Simulation summary

At the PBEsol + defect scattering theory level, ZrAl in #63 (remark: not checked against measurements) shows an off-stoichiometry residual resistivity coefficient per at.% Zr excess, for Zr atoms occupying Al sites at low defect concentration of 40.5 μΩ-cm and an off-stoichiometry residual resistivity coefficient per at.% Al excess, for Al atoms occupying Zr sites at low defect concentration of 39.4 μΩ-cm.